DFT results

B2GP-PLYP-D3(BJ)//ωB97X-D3(BJ) predicts that RhI⁻ formation by electron attachment to gas-phase RhOI with loss of a neutral oxygen atom (remark: not checked against measurements) has a thermochemical threshold E_th(0 K) of 2.35 eV.
PBEsol ΔSCF on r2SCAN+rVV10 geometries gives an O atom (in C5H2F6O2; bonded to H and C; donating an H bond to O) of reacted hexafluoroacetylacetone (enol) (turned into C6H5F6O2 (with CH3 from the slab, on Si)) on low-cristobalite SiO2 (101) facet carrying trimethylsilyloxy groups at 2.4/nm² and OH at 2.4/nm² (coverage 0.61 per nm²) (remark: not checked against measurements; one of several forms of this termination; other products may be lower) a core-level O 1s binding-energy shift (relative to O bonded to H and C in gaseous Hhfac) of -2.18 eV.
LC-ωPBE-D3(BJ)/SMD//B3LYP-D4 predicts that the Ge wet-etch step modeled by Ge-Ge cleavage of the GeHF2-GeH3 cluster with HF in water (3 further explicit waters, etchant at 1 mol/L, associative path) (remark: this method missed its lab check; the vibrations don't confirm a saddle; ωB97M-V's barriers for Ge and SiGe are far above those from measured etch rates) has an effective activation Gibbs energy at 25 °C (maximum rise above the lowest preceding minimum, reactants included) of 176.5 kJ mol⁻¹ and a per-bond log10 TST rate (rate in s⁻¹) for 1 M etchant at T = 25 °C of -18.1.
rev-vdW-DF2 gives an ordered monolayer of the carboxylic acid C12H24O2 (R-COOH → RCOO* + ½ H2, R = undecyl) on pristine (0001) facet of Ru (4.54 molecules per nm², 2 per cell) (remark: this kind of calculation missed its lab check) a monolayer thickness d between the uppermost atoms of the uncoated substrate and of the molecules, neglecting H of 13.8 angstrom.
r2SCAN-D4//PBE0-D3(BJ) gives the gas-phase reaction Fe(CO)4(PEt3) → Fe(CO)3(PEt3) + CO (remark: this method missed its lab check; the functionals disagree widely; a ground state's spin is unsure) a bond strength as the dissociation enthalpy at T = 298 K of 212.1 kJ mol⁻¹.
r2SCAN on r2SCAN+rVV10 geometries predicts that a t-HfO2 (001) slab in vacuum (P42/nmc, 6 cation layers) (indexed on a 3.6 × 3.6 × 5.2 Å cell, with 2 × (O replaced by NH) on each face per 25 Å² cell) (remark: not checked against measurements) has a relative energy of the parent bulk polymorph, referenced to bulk monoclinic P21/c of 147.5 meV per cation.
DFT (r2SCAN) predicts that an O atom (bonded to 2 In and 1 Ga; 3.12 Å from the defect) at an O vacancy (charge +2; the missing O was bonded to 1 In, 1 Ga and 1 Zn; nearest metals Ga at 2.0 Å, Zn at 2.1 Å, In at 2.3 Å, Ga at 2.6 Å and Ga at 3.3 Å) in amorphous InGaZnO4 with a low mass density of 5.53 g cm⁻³ (remark: not checked against measurements; a learned potential made the glass; includes a lasting rearrangement of the glass; without the cell's charged background, about 0.2 eV higher per unit of positive charge; with the core hole its sign may differ) has an O 1s binding energy shift in the initial-state approximation, relative to the O mean in the pristine film of 0.25 eV and a ΔE_B(O 1s, initial state) with respect to the same site in the defect-free cell of 0.06 eV.
rev-vdW-DF2 predicts that the band of the antisymmetric N-H stretch of weakly hydrogen-bonded NH2 bonded to Si (one mode per cell) at the reacting site after the step N-H* + SiMe3Cl → N-SiMe3* + HCl on β-Si3N4(0001) with 6.0 NH2/nm² and 6.0 NH/nm² (1.5 nm² cell) (remark: not checked against measurements; the product may have lower forms) has an IR intensity per cell from the dynamic dipole normal to the surface of 13 km/mol.